Simulation summary

Within CCSD(T)//ωB97X-D3(BJ), the gas-phase dissociation Me2NNH2 → CH3N(CH2)NH2 + H (parent molecule: 1,1-dimethylhydrazine) (remark: not checked against measurements) is found to have a bond dissociation energy at 0 K of 3.96 eV.